[r2SCAN+D4] zircon-type lutetium vanadate: maximum phonon frequency at Γ with the non-analytical term correction = 977 cm⁻¹
[HSE06] zinc gallium oxide spinel: maximum phonon frequency at Γ with the non-analytical term correction = 716 cm⁻¹
[OFR2] Nb2AlC MAX phase (P63/mmc) (remark: the same as without the splitting, since it is a metal in OFR2): maximum phonon frequency at Γ with the non-analytical term correction = 635 cm⁻¹
[PBE0] rock-salt SrO (Fm-3m): maximum phonon frequency at Γ with the non-analytical term correction = 475 cm⁻¹, Γ-point LO phonon wavenumber = 475 cm⁻¹ [observed: zone-centre LO phonon 487 cm⁻¹ (approximate, from high-frequency cut-off, second-order Raman)]
[PBEsol, harmonic, on the crystal relaxed again in that] orthorhombic tetrapotassium hexaniobate (Pna21): maximum phonon frequency at Γ with the non-analytical term correction = 922 cm⁻¹
[BLYP] V2GeC (P63/mmc) (remark: the same as without the splitting, since it is a metal in BLYP): maximum phonon frequency at Γ with the non-analytical term correction = 624 cm⁻¹
[BEEF-vdW] rock salt indium(II) telluride (remark: the same as without the splitting, since it is a metal in BEEF-vdW): maximum phonon frequency at Γ with the non-analytical term correction = 68.9 cm⁻¹
[r²SCAN] double perovskite Ba2MgWO6 (Fm-3m): maximum phonon frequency at Γ with the non-analytical term correction = 811 cm⁻¹
[HSE06] rock salt magnesium sulphide (Fm-3m): maximum phonon frequency at Γ with the non-analytical term correction = 407 cm⁻¹, Γ-point LO phonon wavenumber = 407 cm⁻¹ [observed: zone-centre LO phonon 430 cm⁻¹ (NaCl type)]
[HSE06] sulvanite Cu3VS4: maximum phonon frequency at Γ with the non-analytical term correction = 476 cm⁻¹
[r2SCAN+rVV10] rutile MgF2 (P42/mnm): maximum phonon frequency at Γ with the non-analytical term correction = 632 cm⁻¹
[r2SCAN0] fluorite calcium difluoride: maximum phonon frequency at Γ with the non-analytical term correction = 487 cm⁻¹, Γ-point LO phonon wavenumber = 487 cm⁻¹ [observed: zone-centre LO phonon 468 cm⁻¹ (fluorite, 200 K)]
[revPBE] rock salt lithium fluoride: maximum phonon frequency at Γ with the non-analytical term correction = 599 cm⁻¹, Γ-point LO phonon wavenumber = 599 cm⁻¹ [observed: zone-centre LO phonon 659 cm⁻¹ (NaCl type)]
[B3LYP] 3R-copper indium oxide: maximum phonon frequency at Γ with the non-analytical term correction = 699 cm⁻¹
[HSE06] beta-Bi2Mo2O9: maximum phonon frequency at Γ with the non-analytical term correction = 973 cm⁻¹
[PBE0] rock-salt LiBr (Fm-3m): maximum phonon frequency at Γ with the non-analytical term correction = 332 cm⁻¹, Γ-point LO phonon wavenumber = 332 cm⁻¹ [observed: zone-centre LO phonon 325 cm⁻¹ (NaCl type, infrared reflectivity oscillator fit)]
[r2SCAN-L] C (Fd-3m) (remark: the same as without the splitting, since it has no polar mode): maximum phonon frequency at Γ with the non-analytical term correction = 1296 cm⁻¹ [observed: zone-centre LO phonon 1332.5 cm⁻¹ (diamond, TO and LO equal, Raman)]
[B3LYP] tetragonal erbium orthophosphate (I41/amd): maximum phonon frequency at Γ with the non-analytical term correction = 1182 cm⁻¹
[HSEsol] scheelite-type calcium molybdenum oxide (I41/a): maximum phonon frequency at Γ with the non-analytical term correction = 955 cm⁻¹
[r2SCAN, harmonic] monoclinic zinc tungsten oxide (P2/c): maximum phonon frequency at Γ with the non-analytical term correction = 901 cm⁻¹
[PBEsol, harmonic, on the crystal relaxed again in that] pyrochlore yttrium dititanate (Fd-3m): maximum phonon frequency at Γ with the non-analytical term correction = 772 cm⁻¹
[B3LYP] ZnMn2O4 (I41/amd): maximum phonon frequency at Γ with the non-analytical term correction = 722 cm⁻¹
[r²SCAN] orthorhombic Y-123 (Pmmm) (remark: the same as without the splitting, since it is a metal in r²SCAN): maximum phonon frequency at Γ with the non-analytical term correction = 576 cm⁻¹
[B3LYP] chalcopyrite-type zinc tin diphosphide: maximum phonon frequency at Γ with the non-analytical term correction = 351 cm⁻¹
[r²SCAN] chalcopyrite copper gallium disulfide: maximum phonon frequency at Γ with the non-analytical term correction = 390 cm⁻¹
[revPBE] Cr2O3 (R-3c): maximum phonon frequency at Γ with the non-analytical term correction = 629 cm⁻¹
[rVV10] tetragonal copper zinc tin selenide (I-42m) (remark: the same as without the splitting, since it is a metal in rVV10): maximum phonon frequency at Γ with the non-analytical term correction = 208 cm⁻¹
[revPBE] zircon-type holmium orthophosphate: maximum phonon frequency at Γ with the non-analytical term correction = 1124 cm⁻¹
[BLYP] orthorhombic KV4O10 (Cmcm) (remark: it relaxed far from the starting structure; the same as without the splitting, since it is a metal in BLYP): maximum phonon frequency at Γ with the non-analytical term correction = 1023 cm⁻¹
[PBE] zinc blende ZnS: maximum phonon frequency at Γ with the non-analytical term correction = 327 cm⁻¹, Γ-point LO phonon wavenumber = 327 cm⁻¹ [observed: zone-centre LO phonon 349 cm⁻¹ (cubic)]
[MS2] rock salt niobium(IV) carbide (remark: the same as without the splitting, since it is a metal in MS2): maximum phonon frequency at Γ with the non-analytical term correction = 544 cm⁻¹
[B3LYP] tetragonal lithium yttrium fluoride: maximum phonon frequency at Γ with the non-analytical term correction = 567 cm⁻¹